Simulation summary

tetragonal AuAgFr₂Cl₆ (space group I4/mmm), neutral point defect V_{Cl} (next to 1 Ag), 30-atom cell by r2SCAN -> calculated widest gap near the Fermi level 0.754 eV, calculated gap between filled and empty levels 0.000 eV
cubic AlPtTa (space group F-43m), neutral point defect Al_{Pt}, 24-atom cell by TASK -> calculated widest gap near the Fermi level 0.469 eV, calculated gap between filled and empty levels 0.000 eV
CdSiP2 (space group I-42d) by r2SCANh -> calculated widest gap near the Fermi level 2.092 eV, calculated gap between filled and empty levels 2.092 eV [experimental value: band gap = 2.2 eV (chalcopyrite, 298 K)]
rhombohedral Sb₂Se₂Te (space group R-3m), point defect Li_{Sb}, 1 in 26 by rVV10 -> calculated widest gap near the Fermi level 0.302 eV, calculated gap between filled and empty levels 0.000 eV
Mg2ZnAs2 (space group P3m1), Be substituting for Mg (6-fold site), 1 in 12 by B3LYP -> calculated widest gap near the Fermi level 1.626 eV, calculated gap between filled and empty levels 1.626 eV
monoclinic TiSrBaSe₄ (space group P2₁/m) by BLYP -> calculated widest gap near the Fermi level 1.775 eV, calculated gap between filled and empty levels 1.775 eV
LiMnO2 (space group Fddd), Pb substituting for Li, 1 in 8 by B3LYP -> calculated widest gap near the Fermi level 2.388 eV, calculated gap between filled and empty levels 2.388 eV, net spin moment of the cell 1 μB, largest spin moment on one atom 4.383 μB
rhombohedral ordered Ge₀.₇₅Si₀.₂₅ (space group R3m), point defect P_{Ge} (site 1 of 6), 1 in 24 by HSE06 -> calculated widest gap near the Fermi level 0.527 eV, calculated gap between filled and empty levels 0.000 eV